Simulation summary

SnSi2O6 (No. 5), Cl atom occupying an O lattice site (site 2 of 3), 1 in 24 by revPBE (remark: doubtful: it includes the strain energy of another functional's geometry) => substitution energy 4.0 eV
alpha-stannous oxide (No. 129) by MACE-MPA-0 (machine-learned potential) (remark: doubtful: it includes the strain energy of another functional's geometry) => formation energy -1.4 eV per atom [observed: formation enthalpy -286.8 kJ/mol]